DFT results

According to rev-vdW-DF2, the reaction COOH* → CO* + OH* on Ni-terminated δ-Ni2Si(100) (axes b < a < c) has a d_TS(C-O), breaking bond of 1.81 Å, a transition-state imaginary-mode wavenumber with immobile slab atoms, sign dropped of 271 cm-1, a net Bader charge of the adsorbate at the transition state of -0.52 e and a ZPE correction to E_a,fwd of -0.09 eV. At the LDA on r2SCAN geometries level, the (111) intrinsic stacking fault in Rh [#225] (3% compressive strain normal to the plane, including the work done against the constant normal stress) (remark: not checked against measurements) shows a planar fault energy of 228 mJ/m². According to r2SCAN+rVV10, (001)-oriented polar orthorhombic HfO2 (space group Pca2_1) between short-circuited nitrogen-terminated WN(0001) electrodes (monodomain film of 8 cation layers, abrupt interfaces, WN in the NiAs structure strained to match it, cubic fluorite as the nonpolar reference, layer 1 at the tail of the polarization vector) (remark: not checked against measurements; the electrode is strained by up to 6.7%; an electrode reconstructed) has an electronic density of states D(E_F) in cation layer 7 of 0.00045 per eV per cation and an electronic density of states D(E_F) in cation layer 8 of 0.0098 per eV per cation. According to B2GP-PLYP-D3(BJ)//ωB97X-D3(BJ), the gas-phase dissociation MoCl5(SH) → MoCl4(SH) + Cl (remark: not checked against measurements) has a BDE at 0 K of 1.42 eV. According to LAK, MgZn2-type ScRe2 (DFT-r2SCAN optimised crystal structure) has a ballistic conductance per unit area across the (0001) plane of 0.635 ×10¹⁵ S/m², a ballistic conductance per unit area across the (10-10) plane of 0.502 ×10¹⁵ S/m², a ballistic conductance per unit area across the (11-20) plane of 0.510 ×10¹⁵ S/m² and a ballistic conductance per unit area across the (10-11) plane of 0.567 ×10¹⁵ S/m². At the r2SCAN level, interstitial Li in ZnInGaO4 [R3m] (ordered model, charge +1) shows a smallest eigenvalue of the on-site force-constant matrix of Li of 4.0 eV/Å², an intermediate principal value of the onsite force-constant tensor Φ_ii of the lithium atom of 5.0 eV/Å² and an on-site force constant of Li along the stiffest direction of 5.0 eV/Å². According to r2SCAN, an O atom (bonded to 4 In at 2.09 to 2.36 Å) in amorphous In-Ga-Zn oxide (In:Ga:Zn = 4:1:1) (defect-free, quenched sample 3) (remark: such values missed their lab check; a learned potential made the glass) has an oxygen-17 quadrupolar coupling C_Q of 2.46 MHz and a η_Q of 0.83. According to PBE0-D3(BJ)/SMD//B3LYP-D4 with no outer waters, the aqueous conversion of [Hg(C6H5N3)(OH)(H2O)2]⁺ (distorted seesaw, singlet, ligand bound by 1 ring N, protonated at ring N) to [Hg(C6H5N3)(OH)]⁺ (linear, singlet, ligand bound by 1 ring N, protonated at ring N) (balanced by liquid water; ligand, in any protonation state: benzotriazole) (remark: not checked against measurements) has a standard Gibbs energy change at 25 °C of -16.2 kJ/mol. At the PBEsol on HSE06 geometries level, a C–N defect pair (CSi–NO) in α-quartz SiO2 [#154] (charge 0, spin 1/2, about C1 symmetry, nucleus: Si with 3 O at 1.61 to 1.62 Å and 1 N at 1.74 Å, 1.74 Å from the atom with the most spin) shows a net spin within the atom's Voronoi cell of 0.011 electrons. At the LC-ωPBE-D3(BJ)/SMD//B3LYP-D4 level, the Sn-N bond-breaking reaction in wet etching of an oxidized tin nitride surface (modeled as the cluster Sn(OH)3-NHSn(OH)3) by aqueous OH⁻ (3 extra explicit H2O, [etchant] = 1 M, hydrolysis pathway) (remark: this method missed its lab check; includes the metal's uptake of water; the metal may hold too few waters; forms with a further bridge, which can be much lower, were left out) shows a G(reactant complex) − G(separated reactants) at 25 °C of -128.1 kJ/mol, a ΔG‡ (Sn–N cleavage, 25 °C, vs. separated reactants) of -73.8 kJ/mol and a G(product complex) − G(separated reactants) at 25 °C of -127.1 kJ/mol. According to HSE06 on r2SCAN geometries, an O atom (neighbours Zn at 1.94 Å (which has 3 O), Zn at 1.97 Å (4 O), Zn at 2.00 Å (4 O), Zn at 2.12 Å (5 O); 3.02 Å from the defect) at an O vacancy (charge +1; the missing O was bonded to 1 In, 1 Ga and 2 Zn; nearest metals Zn at 1.8 Å, Zn at 1.9 Å, Ga at 2.3 Å, In at 2.5 Å and Zn at 2.8 Å) in In-Ga-Zn oxide (amorphous, 1:3:6 metal atomic ratio) (remark: not checked against measurements; a learned potential made the glass; this form is never the stable one in HSE06) has a ¹⁷O a_iso of -47.7 MHz, a ¹⁷O hyperfine tensor eigenvalue closest to zero of -38.0 MHz, a ¹⁷O hyperfine coupling A_yy (intermediate-magnitude principal value) of -38.1 MHz and a principal value of A(¹⁷O) with the largest magnitude of -66.8 MHz. According to HSE06 on r2SCAN geometries, a Ga atom (bonded to 4 O at 1.81 to 1.89 Å) (the higher in coupling of 2 such) in In-Ga-Zn oxide (amorphous, 1:4:1 metal atomic ratio) (pristine, quenched model 2) (remark: such values missed their lab check; a learned potential made the glass) has a ⁷¹Ga quadrupole coupling constant (C_Q) of 13.8 MHz. At the rev-vdW-DF2//r2SCAN+rVV10 level, the etch step (*NH)(*O)SiF2 + HF(g) + H2O(g) → (*O)SiF3···*NH2 + H2O(g) (HF adding across the Si-N back bond, with H2O as the proton's relay; once the site has reacted with 1 HF) on amorphous Si2N2O with NH2, OH and NH surface densities of 1.7, 3.4 and 3.4 nm⁻², respectively (at the Si initially coordinated to two F (1.58, 1.60 Å), one O (1.62 Å) and one N (1.68 Å), 1.18 nm² surface cell) (remark: r2SCAN+rVV10 missed its lab check on barriers; a lower path may exist; its edge-sharing tetrahedra may be unusually reactive; one patch of a glass that a learned potential made; one site of one small amorphous model; the surface is metastable, as it has a lower form) shows an E_act (adsorbed reactants → TS) of 1.26 eV and a ΔE_TS vs. isolated reactants of 0.03 eV. According to HSE06, an O atom (bonded to 1 Al at 1.77 Å and 2 Zn at 1.96 to 1.97 Å; 0.6 Å into the ZnO from the interface) in a stack of ZnO(11-20) with an amorphous Al2O3 overlayer (remark: one small model of the interface) has a ground-state intrinsic atomic orbital (IAO) charge on the oxygen atom of -1.22 e. According to harmonic transition-state theory on r2SCAN+rVV10//rev-vdW-DF2, the reaction AlH3(N(CH3)3)* → AlH3* + N(CH3)3* on Al/Ni-terminated NiAl(110) precovered with 22.4 Ni per nm² (0.94 nm² cell) (remark: the same calculation in rev-vdW-DF2 missed its lab check on clean surfaces' barriers; a bond is so stretched that an adsorbate may be little more than its pieces; may include the slab's own magnetism; an adsorbed state may be short-lived; it may split as it lands; the barrier may be far too high, as the path may not begin at the reactant's lowest pose; only an estimate, as no saddle converged; may be too fast, as any rise to the separated fragments isn't counted) has a log10 k_fwd (s⁻¹) at 200 °C of 1.3, a log10 k_fwd (s⁻¹) at 300 °C of 3.3 and a log10 k_fwd (s⁻¹) at 400 °C of 4.8. According to rev-vdW-DF2//r2SCAN+rVV10, C2H2 on an a-Al2O3 surface with an OH density of 7.2 nm⁻² (molecularly adsorbed at 0.90 per nm²) (remark: not checked against measurements; one small patch, and a learned potential made the glass; the surface is metastable, as it has a lower form; at best metastable, as a reacted form is lower in r2SCAN+rVV10) has a ΔE_ads (negative means binding) of -0.40 eV.